Computed values

Calculations on monoclinic KLaHf2S6 (Cm, no. 8) with DFT-r2SCAN yield a volume of 30.1 Å³/atom. With r2SCAN+rVV10, we obtain for monoclinic Y3SbSe6 (Pm, no. 6) a formation energy of -1.66 eV/atom. With DFT-r2SCAN, we obtain for Ba3WO6 (R-3) (remark: with a line 81% as strong at 416 cm⁻¹) a strongest Raman line above 50 cm⁻¹ of 134 cm⁻¹. Calculations on cubic CsFeO2 with r2SCAN+rVV10 yield a calculated band gap of 3.02 eV.